DFT results

Task: estimate the r²SCAN+rVV10 result for S_1 on clean GaN(10-10) (remark: this method missed its lab check on barriers; the search for paths was incomplete; the program warned about an electronic state; assumes that the spin changes freely along the path).
Answer: hopping diffusion barrier in the second easiest direction 1.388 eV

Q: What does r²SCAN+rVV10 give for O/NiSi(010) (single adatom, clean surface, Pnma setting with b shortest) (remark: this method missed its lab check on barriers; probably depends on the cell's size; the thin slab distorts; the surface is metastable, as it has a lower form)?
A: The hopping diffusion barrier in the second easiest direction is 2.923 eV.